According to r2SCAN+D4, trigonal ZnSb$_2$ in P$\bar{3}$m1, No. 164 has a bulk modulus of 45 GPa.
According to r2SCAN+U, rhombohedral CuFe(BO$_3$)$_2$ in R$\bar{3}$, No. 148 has a bulk modulus of 186 GPa.
At the r2SCAN+rVV10 level, monoclinic HgZn$_2$In$_4$Se$_9$ in C2, No. 5 shows a bulk modulus of 39 GPa.
According to r²SCAN, tetragonal VMn$_2$ in I4/mmm, No. 139 has a bulk modulus of 95 GPa.
At the r²SCAN level, cubic Mn$_3$WN$_4$ in P$\bar{4}$3m, No. 215 shows a bulk modulus of 131 GPa.
According to r2SCAN+rVV10, AgCu2AsS4 in Pmn21 has a bulk modulus of 77 GPa.
According to r²SCAN, tetragonal NiPd$_2$Zn in P4/mmm, No. 123 has a bulk modulus of 173 GPa.
According to r²SCAN, rhombohedral MgNiFeRuO$_6$ in R3, No. 146 has a bulk modulus of 185 GPa.